First-principles data

We ran r2SCANh on TaNbAsP (Cm) and found that its alloy formation enthalpy from the Cm parent compounds Nb2AsP and Ta2AsP is 0.426 meV per atom.